DFT results

Formula & Space group & Functional & Largest lasting moment of a d shell in the paramagnet [μB] & Largest instantaneous moment of a d shell [μB] & Mass enhancement of the quasiparticles \\
\hline
Au5Pd & P2/m & PBEsol+DMFT & 0.012 & 0.612 & 1.007 \\